Simulation summary

Q: What does r2SCAN+U give for triclinic Cu2FeO24P6Ti3 (space group P1, No. 1)?
A: The electrons per atom (filled shells, Cu 3d) is 9.5, the band centre from the Fermi level (filled shells, Cu 3d) is -2.89 eV, the electrons per atom (filled shells, Fe 3d) is 5.6, the band centre from the Fermi level (filled shells, Fe 3d) is -7.27 eV, the electrons per atom (filled shells, Ti 3d) is 1.9 and the band centre from the Fermi level (filled shells, Ti 3d) is -5.69 eV.

Task: estimate the r2SCAN+rVV10 result for gray As (space group R-3m, No. 166).
Answer: nearest neighbours (As–As) 2.52 Å

Task: estimate the r2SCAN meta-GGA result for monoclinic AuLaPdSn2 (space group P21/m, No. 11).
Answer: quadrupole coupling size (Pd) 10.5 MHz and highest NQR line (Pd) 3.10 MHz

Task: estimate the r2SCAN + spin-orbit coupling result for monoclinic Cu2S5Sn2Zr (space group C2/m, No. 12).
Answer: valence spin splitting 0.00 meV, valence spin splitting coefficient α 0.00 eV Å, conduction spin splitting 0.00 meV and conduction spin splitting coefficient α 0.00 eV Å

Q: What does r2SCAN meta-GGA give for tetragonal Na3CmF8 (space group I4/mmm, No. 139)?
A: The states at the Fermi level per eV per atom of its element (Cm 6d) is 0.002, the states at the Fermi level per eV per atom of its element (Cm 5f) is 2.02 and the states at the Fermi level per eV per atom of its element (F 2p) is 0.38.

Q: What does r2SCAN meta-GGA give for rhombohedral Al3SnSr2 (space group R-3m, No. 166)?
A: The permittivity at 633 nm (ε1) is -9.6 and the permittivity at 633 nm (ε2) is 18.

Task: estimate the r2SCAN meta-GGA result for orthorhombic AuBi2Pd8 (space group Imm2, No. 44).
Answer: electrons per atom (filled shells, Bi 6p) 3.0 and band centre from the Fermi level (filled shells, Bi 6p) -4.13 eV

Q: What does r2SCAN meta-GGA give for tetragonal Ba2CuO6Te (space group I4/mmm, No. 139)?
A: The mean Bader basin volume (Ba) is 21.4 Å³, the mean Bader basin volume (Cu) is 9.3 Å³, the mean Bader basin volume (Te) is 8.4 Å³ and the mean Bader basin volume (O) is 12.6 Å³.